Al4Cu2WNb2 (space group Cm)
functional: PBEsol
N(E) within ~0.4 eV of E_F: 0.621 states/eV per atom

In2AgNaTe4 (space group I-42m)
functional: r2SCAN+rVV10
E_f: -0.48 eV atom⁻¹

BaCuAs (space group I41md)
functional: HSE06
remark: doubtful: it includes the strain energy of another functional's geometry
E_f: -0.89 eV atom⁻¹

TaZn2N3(100) slab (space group Cmc2_1), 14.6 Å thick layer
functional: HISS
electron affinity χ: 2.63 eV

Zn2Cd3SeTe4 (space group I-4m2)
functional: r²SCAN
E_f: -0.58 eV atom⁻¹

pseudowollastonite-type SrSiO3, Ba substituting for Sr (site 1 of 2), substituted fraction x = 1/6
functional: MACE-MPA-0 (machine-learned potential)
substitution energy E_sub: 0.32 eV

SnRuU (space group P-62m)
functional: PET-OMat-S (machine-learned potential)
mean atomic volume: 20.7 Å³/atom

Sn3Ag2Se8(110) slab (space group C2/m), 13.0 Å thick layer
functional: PBEsol
electron affinity χ: 4.65 eV

Ag2GeTe3(010) slab (space group Cmc2_1), 7.6 Å thick layer
functional: r²SCAN
electron affinity χ: 4.36 eV

MnTiVSe4 (space group P1), Mg substituting for Ti, 1 in 4
functional: HSE06
substitution energy E_sub: 1.10 eV

RuTiSr2O6 (space group Fm-3m)
functional: PBEsol
maximum atom-resolved spin moment: 1.093 μ_B
Voigt-Reuss-Hill Poisson ratio ν_VRH: 0.275
polycrystalline P-wave velocity: 7.409 km/s
transverse acoustic velocity v_T in polycrystalline form: 4.130 km/s
Debye temperature Θ_D from the average sound velocity: 600.9 K

Pt9Cr2Ti (space group P4/mmm)
functional: r²SCAN
N(E) within ~0.4 eV of E_F: 0.848 states/eV per atom
spin polarisation near the Fermi level: 44.37 %
maximum atom-resolved spin moment: 3.274 μ_B